{"compound": "Sc2ZrPd", "space_group": "P4/mmm", "system": "+1% biaxial strain in the (001) plane", "method": "LAK", "mean carrier speed at the Fermi energy [10⁵ m/s]": 3.108}
{"compound": "CuNCO", "space_group": "Cm", "system": "+1.2% uniaxial strain along [010]", "method": "r²SCANh", "calculated smallest direct gap [eV]": 3.772}
{"compound": "MnFe5Ga4", "space_group": "P4/mmm", "system": "+1.12% shear strain between [100] and [001]", "method": "DFT-LDA", "magnetic moment per atom [μ_B/atom]": 0.4}
{"compound": "VMnPt4Al2", "space_group": "P4mm", "method": "PBEsol+DMFT", "largest persistent d-electron local moment in the paramagnet [Bohr magnetons]": 3.613, "maximum instantaneous local moment of a d shell [Bohr magnetons]": 3.753}
{"compound": "CTe2", "space_group": "Cmce", "system": "at 3 GPa", "method": "r²SCAN+D3(BJ)", "V/N [A^3/atom]": 27}
{"compound": "ordered CuS0.5Te0.5", "space_group": "R3m", "method": "SevenNet-l3i5 (machine-learned potential)", "lowest Γ-point phonon frequency excluding acoustic modes (imaginary reported as negative) [cm^-1]": 21.24}
{"compound": "Cs4RbCuSb2", "space_group": "R-3m", "system": "+2% uniaxial strain along [1-100]", "method": "PBEsol+D3", "calculated smallest direct gap [eV]": 0.801}
{"compound": "VMnFeGa", "space_group": "F-43m", "system": "+3.6% uniaxial strain along [111], other dimensions held", "method": "GGA-PBEsol", "density of electronic states g(E) within roughly 0.2 eV on either side of the Fermi level [states/eV per atom]": 0.702, "mean carrier speed at the Fermi energy [10⁵ m/s]": 1.858, "spin polarization near the Fermi level [%]": -85.18, "largest atomic spin magnetic moment [Bohr magnetons]": 0.879, "E_MAE (easy axis > 0) [meV per atom]": 0.005, "MAE density (easy axis if positive) [MJ/m³]": 0.068}
{"compound": "Rb2PdPtO4", "space_group": "C2", "system": "Amm2 order", "method": "GGA-PBEsol", "remark": "doubtful: it relaxed to a cell whose proportions differ from the given one's by over 8%", "density of electronic states g(E) within roughly 0.4 eV on either side of the Fermi level [states/eV per atom]": 0.711}
{"compound": "Rb2MgIBr3", "space_group": "Immm", "system": "at 1.5 GPa", "method": "r²SCAN", "V/N [A^3/atom]": 35}
{"compound": "Hf2RuPdBi2", "space_group": "I-42d", "method": "HSE", "a [Å]": 6.392, "length of lattice vector c [Å]": 12.73, "ρ [g/cm³]": 12.54, "mean nearest-neighbour (NN) spacing [Å]": 2.743}
{"compound": "Ir4ZnGa3", "space_group": "P4/mmm", "method": "PET-MAD-S 1.6 (machine-learned potential)", "V/N [A^3/atom]": 14}